Calculated properties

Task: estimate the r2SCAN+U result for Mn3CaO4 (Pm-3m).
Answer: calculated density 4.80 g cm⁻³ and E_hull (compound itself excluded from the hull) 33 meV atom⁻¹

Task: estimate the r2SCAN, of the electrons alone, at long wavelengths result for sodium bismuth sulfide (R-3m).
Answer: birefringence 0.746 and index of refraction (n) 2.762

Q: What does r²SCAN give for the (10-17) surface of Co7Pt6 (R-3m)?
A: The work function φ is 4.92 eV.

Task: estimate the DD-r2SCANH with spin-orbit coupling result for InLiSeS (F-43m).
Answer: calculated E_gap 2.24 eV

Task: estimate the strained cells' stresses (r2SCAN) result for PtSr3As2 (R-3c) (temperature: 600, bands: hse06, carriers: electrons, doping: 19).
Answer: longitudinal modulus used as AMSET input 77 GPa

Q: What does r²SCAN give for Ru7Ti4As6 (Im-3m)?
A: The shear modulus of elasticity is 84 GPa and the elastic modulus is 222 GPa.

Q: What does r²SCAN give for zincblende aluminum antimonide?
A: The optical dielectric constant calculated with r2SCAN is 10.15.
In experiments on it, the electronic permittivity is 9.88 (cubic).

Q: What does r²SCAN give for the Ag2Ge2Sb2Se5S (010) surface (Pc)?
A: The surface energy σ is 0.23 J/m².

Task: estimate the r²SCAN result for Al19Ga5Fe7 (R3).
Answer: formation energy from the elements -0.17 eV atom⁻¹

Task: estimate the r2SCAN+rVV10 result for TlSbO2 (C2/c).
Answer: calculated density 7.47 g cm⁻³, E_hull (compound itself excluded from the hull) 10 meV atom⁻¹ and cohesive energy of the solid 3.93 eV atom⁻¹

Q: What does G₀W₀@r2SCAN give for Sn2Cd2Sb3 (R-3m) (start: r²SCAN)?
A: The G0W0 electron lifetime at 2 eV is 10.5 fs, the G0W0 electron inelastic mean free path at 2 eV is 7.2 nm, the hot-hole lifetime at 2 eV (G0W0) is 5.3 fs, the inelastic mean free path (IMFP) of 2 eV holes from G₀W₀ is 3.9 nm and the G0W0 electron inelastic mean free path at 5 eV is 2.4 nm.

Task: estimate the HSE06+D3 result for SbOCl2 (Cm).
Answer: calculated direct band gap 2.34 eV, calculated fundamental gap including spin–orbit effects 2.12 eV, calculated density 3.89 g cm⁻³ and E_hull (compound itself excluded from the hull) 197 meV atom⁻¹